First-principles data

- Al₂₈BC₂₁ (R3, No. 146): r2SCAN magnetic moment 0.00 μB per atom
- bcc Ag(100) surface: r2SCAN work function 4.02 eV; vs lab value: Ag (Fm-3m): work function 4.6 eV ((100) face)
- BaZn₂Sb₂ (Pnma, No. 62): r2SCAN formation energy -0.67 eV per atom
- AgCd2AlSe4 (I-42m): r²SCAN+rVV10 magnetic moment 0.00 μB per atom